First-principles data

crystal  system  method  remark  length of the new Mo-H bond in the product [Å]
amorphous SiO2 with 4.1 OH per nm², carrying the product of O-H* + Mo(cht)(CO)3 → O-Mo(CO)3(cht·H)*  reaction Mo(CO)3(cht·H)* + H2 → MoH(CO)3* + cht·H2, surface cell area 1.45 nm²  r²SCAN+rVV10  one patch of a glass that a learned potential made; the slab has a lower form  1.74
(0001)-oriented AlN (uppermost Al sites ¾ NH<sub>2</sub>, ¼ NH<sub>3</sub>) with N-bound MoF<sub>5</sub> left by HF elimination between MoF<sub>6</sub> and a surface N-H group  reaction MoF5* + H2 → MoHF4* + HF, surface cell area 1.00 nm²  r²SCAN+rVV10  the polar slab has an unscreened field; the precursor's own reaction is doubtful; the reference surface relaxed to a lower form  1.67
amorphous Si3N4 with 4.3 NH2 and 4.3 NH per nm², carrying the product of Mo(C6H6)2 → Mo(C6H6)* + C6H6  reaction Mo(C6H6)* + H2 → Mo(H2)* + C6H6 (with the co-reactant's H-H bond parted), 1.16 nm² cell  r²SCAN+rVV10  its edge-sharing tetrahedra may be unusually reactive; one patch of a glass that a learned potential made; the precursor's own reaction is doubtful; the slab has a lower form  1.71
amorphous HfO<sub>2</sub> with an OH density of 6.7 per nm², holding the product of O-H* + MoO<sub>2</sub>Cl<sub>2</sub> → O-MoO<sub>2</sub>Cl* + HCl  reaction MoO2Cl* + H2 → MoHO2* + HCl, surface cell area 1.19 nm²  r²SCAN+rVV10  one patch of a glass that a learned potential made  1.80